Calculated properties

Formula, Symmetry, Case, Method, Calculated band gap [eV]
ordered Ba0.25Sr0.5Ca0.25Te, #10, "+1% biaxial strain in (100), no Poisson relaxation", HSE06, 2.41
Ti10CdIn, #12, "uniaxial ε_[100] = -3%, ε⊥ = 0", GGA-PBEsol, 0.00